B3LYP-D4/C-PCM predicts that the intermediate in the aqueous cleavage of the Si-O bond of Si(OH)3-OSi(OH)3 (a cluster model of SiO2) by NH3 (3 further explicit waters, etchant at 1 mol/L, associative path; at this point: adduct) has a length of the Si–O bond to the leaving group of 1.736 Å, a Si–N bond distance (new bond) of 1.982 Å and a ∠(new ligand–central atom–leaving group) of 179 degrees. B3LYP-D4/C-PCM predicts that the second transition state in the aqueous cleavage of the Si-O bond of Si(OSi(OH)3)F2-OSi(OH)3 (a cluster model of SiO2) by H3PO4 (3 further explicit waters, etchant at 1 mol/L, associative path; at this point: Si-O breaks and 2 H transfers) has a length of the Si–O bond to the leaving group of 1.905 Å and a modulus of the imaginary frequency ωi of 610 1/cm. B3LYP-D4/C-PCM predicts that the first transition state in the aqueous cleavage of the Si-O bond of Si(OH)2-O in the ring Si(OH)2O(SiH2O)4 (a cluster model of SiO2) by F⁻ (3 further explicit waters, etchant at 1 mol/L, associative path; at this point: Si-F forms) has a length of the Si–O bond to the leaving group of 1.654 Å, a modulus of the imaginary frequency ωi of 132 1/cm, an incipient Si–F bond length of 2.157 Å and an angle between the forming bond and the leaving-group bond of 81 degrees. B3LYP-D4/C-PCM predicts that the intermediate in the aqueous cleavage of the Si-O bond of Si(OSiH3)(OH)2-OSiH3 (a cluster model of SiO2) by H2PO4⁻ (3 further explicit waters, etchant at 1 mol/L, associative path; at this point: adduct) has a length of the Si–O bond to the leaving group of 1.669 Å. B3LYP-D4/C-PCM predicts that the fifth transition state in the aqueous cleavage of the Si-O bond of Si(NH2)2(OH)-OSiH3 (a cluster model of silicon oxynitride) by H3PO4 (3 further explicit waters, etchant at 1 mol/L, associative path; at this point: Si-O breaks) has a length of the Si–O bond to the leaving group of 2.709 Å and a modulus of the imaginary frequency ωi of 71 1/cm. B3LYP-D4/C-PCM predicts that the first intermediate in the aqueous cleavage of the Si-O bond of SiH(OH)2-OSiH3 (a cluster model of hydrogen silsesquioxane) by HF (3 further explicit waters, etchant at 1 mol/L, associative path; at this point: adduct) has a length of the Si–O bond to the leaving group of 1.793 Å, a Si–F bond distance (new bond) of 1.747 Å and a ∠(new ligand–central atom–leaving group) of 179 degrees. B3LYP-D4/C-PCM gives the first transition state in the aqueous cleavage of the Si-O bond of Si(OH)3-OZr(OH)3 (a cluster model of a silicate of Zr) by OH⁻ (3 further explicit waters, etchant at 1 mol/L, associative path; at this point: Si-O forms) a length of the Si–O bond to the leaving group of 1.677 Å, a modulus of the imaginary frequency ωi of 187 1/cm, an incipient Si–O bond length of 2.273 Å and an angle between the forming bond and the leaving-group bond of 80 degrees. B3LYP-D4/C-PCM gives the first transition state in the aqueous cleavage of the Si-O bond of Si(OSiH3)3-OH (a cluster model of SiO2) by HO2⁻ (keeping its O-O bond) (3 further explicit waters, etchant at 1 mol/L, associative path; at this point: Si-O forms) a length of the Si–O bond to the leaving group of 1.642 Å, a modulus of the imaginary frequency ωi of 99 1/cm, an incipient Si–O bond length of 2.303 Å and an angle between the forming bond and the leaving-group bond of 82 degrees. B3LYP-D4/C-PCM gives the fourth transition state in the aqueous cleavage of the Si-O bond of Si(NH2)2(OH)-OSiH3 (a cluster model of silicon oxynitride) by H3PO4 (3 further explicit waters, etchant at 1 mol/L, associative path; at this point: 2 H transfers) a length of the Si–O bond to the leaving group of 1.834 Å and a modulus of the imaginary frequency ωi of 608 1/cm. B3LYP-D4/C-PCM gives the third transition state in the aqueous cleavage of the Si-O bond of Si(OH)F2-OSi(OH)3 (a cluster model of SiO2) by water (3 further explicit waters, in pure water, associative path; at this point: H transfer) a length of the Si–O bond to the leaving group of 1.821 Å and a modulus of the imaginary frequency ωi of 526 1/cm. B3LYP-D4/C-PCM gives the second transition state in the aqueous cleavage of the Si-O bond of Si(OCH3)2(CH2OC(O)(CH2CH2CH3))-OCH3 by OH⁻ (3 further explicit waters, etchant at 1 mol/L, associative path; at this point: Si-O breaks and H transfer) a length of the Si–O bond to the leaving group of 2.496 Å and a modulus of the imaginary frequency ωi of 110 1/cm. B3LYP-D4/C-PCM predicts that the first transition state in the aqueous cleavage of the Si-O bond of SiF3-OSiH3 (a cluster model of SiO2) by water (helped by NH4⁺) (3 further explicit waters, etchant at 1 mol/L, associative path; at this point: Si-O forms) has a length of the Si–O bond to the leaving group of 1.582 Å, a modulus of the imaginary frequency ωi of 40 1/cm, an incipient Si–O bond length of 2.512 Å and an angle between the forming bond and the leaving-group bond of 78 degrees. B3LYP-D4/C-PCM predicts that the intermediate in the aqueous cleavage of the Si-O bond of Si(OSiH3)(CH3)2-OSiH3 (a cluster model of a low-k organosilicate) by HF2⁻ (3 further explicit waters, etchant at 1 mol/L, associative path; at this point: adduct) has a length of the Si–O bond to the leaving group of 1.903 Å, a Si–F bond distance (new bond) of 1.813 Å and a ∠(new ligand–central atom–leaving group) of 174 degrees. B3LYP-D4/C-PCM gives the first transition state in the aqueous cleavage of the Si-O bond of Si(OH)-O at a corner of the prism Si6O9, on the edge between its two triangles, whose other corners bear H (a cluster model of SiO2) by HF2⁻ (3 further explicit waters, etchant at 1 mol/L, associative path; at this point: Si-F forms) a length of the Si–O bond to the leaving group of 1.646 Å, a modulus of the imaginary frequency ωi of 152 1/cm, an incipient Si–F bond length of 2.174 Å and an angle between the forming bond and the leaving-group bond of 83 degrees. B3LYP-D4/C-PCM gives the second intermediate in the aqueous cleavage of the Si-O bond of Si(OH)3-OHf(OH)3 (a cluster model of a silicate of Hf) by water (helped by H3PO4) (3 further explicit waters, etchant at 1 mol/L, associative path; at this point: adduct) a length of the Si–O bond to the leaving group of 1.821 Å. ωB97X-D3(BJ) predicts that the reactant-complex minimum on the gas-phase potential energy surface for CH₃CH₂OH + SiF(OSiH₃)₃ → HF + Si(OSiH₃)₃(OCH₂CH₃) (singlet; second reactant: a molecular model of a fluoride; surface modeled: silica) has a r(Si–O) for the bond made in the reaction of 3.02 Å and a Mayer bond index of the Si-O bond that the reaction creates of 0.02. B3LYP-D4/C-PCM gives the first intermediate in the aqueous cleavage of the Si-O bond of SiF3-OH by H3PO4 (3 further explicit waters, etchant at 1 mol/L, associative path; at this point: adduct) a length of the Si–O bond to the leaving group of 1.673 Å. B3LYP-D4/C-PCM predicts that the third transition state in the aqueous cleavage of the Si-O bond of Si(OH)2F-OSiH3 (a cluster model of SiO2) by acid hydrolysis with H3O⁺ (3 further explicit waters, etchant at 1 mol/L, associative path; at this point: Si-O breaks) has a length of the Si–O bond to the leaving group of 2.251 Å and a modulus of the imaginary frequency ωi of 156 1/cm. B3LYP-D4/C-PCM gives the second intermediate in the aqueous cleavage of the Si-O bond of Si(OH)F2-OSiH3 (a cluster model of SiO2) by H3PO4 with H3O⁺ (3 further explicit waters, etchant at 1 mol/L, its parts already together, associative path; at this point: adduct) a length of the Si–O bond to the leaving group of 1.879 Å. B3LYP-D4/C-PCM predicts that the intermediate in the aqueous cleavage of the Si-O bond of Si(C(CH3)3)(OH)2-OSiH3 (a cluster model of a low-k film or a silane's monolayer) by F⁻ (3 further explicit waters, etchant at 1 mol/L, associative path; at this point: adduct) has a length of the Si–O bond to the leaving group of 1.767 Å, a Si–F bond distance (new bond) of 1.785 Å and a ∠(new ligand–central atom–leaving group) of 170 degrees. B3LYP-D4/C-PCM predicts that the second transition state in the aqueous cleavage of the Si-O bond of Si(OH)-O at a corner of the cube Si8O12, whose other corners bear H (a cluster model of SiO2) by OH⁻ (3 further explicit waters, etchant at 1 mol/L, associative path; at this point: Si-O breaks) has a length of the Si–O bond to the leaving group of 2.312 Å and a modulus of the imaginary frequency ωi of 192 1/cm. B3LYP-D4/C-PCM gives the Si(OH)₃-OSiH₃ cluster model of SiO₂ in the second intermediate state of silicon–oxygen bond scission by H₂F₃⁻ in water (3 further explicit waters, etchant at 1 mol/L, associative path; at this point: adduct) a length of the Si–O bond to the leaving group of 1.749 Å, a Si–F bond distance (new bond) of 1.757 Å and a ∠(new ligand–central atom–leaving group) of 180 degrees. B3LYP-D4/C-PCM predicts that the third intermediate in the aqueous cleavage of the Si-O bond of SiF3-OSiH3 (a cluster model of SiO2) by acid hydrolysis with H3O⁺ (3 further explicit waters, etchant at 1 mol/L, associative path; at this point: adduct) has a length of the Si–O bond to the leaving group of 1.838 Å. B3LYP-D4/C-PCM gives the second transition state in the aqueous cleavage of the Si-O bond of Si(OH)3-OH by HF with H3O⁺ (3 further explicit waters, etchant at 1 mol/L, its parts already together, associative path; at this point: Si-O breaks) a length of the Si–O bond to the leaving group of 2.232 Å and a modulus of the imaginary frequency ωi of 149 1/cm.